Calculated properties

Within r2SCAN meta-GGA, CuAlSTe [Cc] is found to have an incompressibility of 69 GPa.
Within rVV10, Zr3TiTe8 (zirconium titanium telluride) [R-3m, #166] is found to have an incompressibility of 28 GPa.
Within DFT (PBEsol), ZrNbSb [Fmmm] is found to have an incompressibility of 139 GPa.
the Co-Ru-Ni-Cu compound Co2RuNiCu3 [Amm2, #38] was studied in SevenNet-0 (machine-learned potential), where its incompressibility equals 149 GPa.
Sc2Hf3N4 (scandium hafnium nitride) [P-3m1, #164] was studied in DFT (PBEsol), where its incompressibility equals 211 GPa.
Within DFT (PBEsol), V4AgTe8 (vanadium silver telluride) [F-43m, #216] is found to have an incompressibility of 55 GPa.
Within r2SCAN meta-GGA, CdO [Fm-3m] is found to have an incompressibility of 150 GPa. Measurements on it find a bulk modulus of 140 GPa.
Within PET-OMat-S (machine-learned potential), the Zr-Sn compound Zr2Sn [P6_3/mmc, #194] is found to have an incompressibility of 101 GPa.
Within PET-OMat-S (machine-learned potential), the Co-Rh-Pt-Ni compound Co2Rh3PtNi2 [Cm, #8] is found to have an incompressibility of 144 GPa.
Within r2SCAN meta-GGA, BeCu2Cl4 (beryllium copper chloride) [I-42m, #121] is found to have an incompressibility of 33 GPa.
body-centered cubic sodium was studied in WC, where its incompressibility equals 9 GPa. As measured, it has a bulk modulus of 6.5 GPa.
Within DFT (PBEsol), BaGeAs2 [I-42d, #122] is found to have an incompressibility of 43 GPa.